According to r2SCAN meta-GGA, NiFeB (space group Ima2, No. 46) has a bulk elastic modulus of 251 GPa.
At the r2SCAN meta-GGA level, ordered Ba0.25Ca0.75Mg2 (space group R3m, No. 160) shows a DOS(E_F) of 0.73 per eV per atom.
According to r2SCAN+rVV10, Ta2AuSe6 (space group C2/m, No. 12) has a shear modulus G of 20.3 GPa, an elastic modulus of 52.1 GPa, a Poisson's ratio σ of 0.28, a volumetric mass density of 8.37 g/cm³, a bulk modulus under hydrostatic loading of 31.3 GPa and an A_U of 4.5.
At the r2SCAN meta-GGA level, CrMnSr2N4 (space group Pmmn, No. 59) shows an EFG tensor eigenvalue V_zz for Sr of 10.3 ×10²¹ V/m², a quadrupole asymmetry parameter for strontium of 0.41, a Sr quadrupolar coupling magnitude of 76.3 MHz, a highest zero-field quadrupole resonance frequency of the Sr nuclei of 12.5 MHz, an EFG tensor eigenvalue V_zz for Mn of -3.23 ×10²¹ V/m² and a quadrupole asymmetry parameter for manganese of 0.04.
According to r2SCAN meta-GGA, Cu2LiAsSe4 (space group I-42m, No. 121) has an average Bader charge of Li of 0.88 e, an average Bader charge of Cu of 0.44 e, an average Bader charge of As of 0.61 e and an average Bader charge of Se of -0.59 e.
At the r2SCAN meta-GGA level, Ni2TiHf2 (space group P4/mbm, No. 127) shows a 450 nm reflectance of 45 %, a 550 nm reflectance of 55 %, a 633 nm reflectance of 57 % and a 650 nm reflectance of 57 %.
According to r2SCAN meta-GGA, AlGaSrBa (space group Amm2, No. 38) has a distance between the nearest gallium and aluminum atoms of 2.60 Å, a distance between the nearest strontium and gallium atoms of 3.42 Å and a distance between the nearest barium and aluminum atoms of 3.51 Å.
At the r2SCAN meta-GGA level, Sn4Cu3IrCa2 (space group P-4m2, No. 115) shows a λ at the reflectance dip of 420 nm and a reflectivity at the bottom of the spectral dip of 45 %.